DFT results

According to DFT-r2SCAN, AgCuSb2Se4 in P21/c has a calculated VBM–CBM gap of 0.91 eV.